Simulation summary

We ran r²SCAN ΔSCF on r²SCAN+rVV10 geometries on an N atom (in a molecule with no bond to the surface; bonded to 2 C and Si; accepting an H bond from N; one of 2 alike) of intact adsorbed SiH2(NEt2)2 on β-Si3N4(0001) with 6.0 NH2 and 6.0 NH per nm² (coverage 0.67 per nm²) (remark: its lab check passed, but had no case like this) and found that its binding energy Eb of the nitrogen 1s level with respect to the vacuum level of the surface without adsorbates (calibrated to one measured line) is 402.72 eV, its N 1s core-level shift with respect to the substrate line is 2.30 eV, its N 1s XPS shift due to initial-state effects, measured from the substrate's own peak is 1.62 eV and its final-state term of ΔEB(N 1s) relative to the substrate peak is 0.68 eV.